Calculated properties

- LuAlBr<sub>4</sub>Cl<sub>2</sub> (#5): r2SCAN0 (remark: doubtful: it includes the strain energy of another functional's geometry) energy of mixing ΔE<sub>mix</sub> (reference states: LuAlCl<sub>6</sub> and LuAlBr<sub>6</sub>, both in space group C2) 1.478 meV atom⁻¹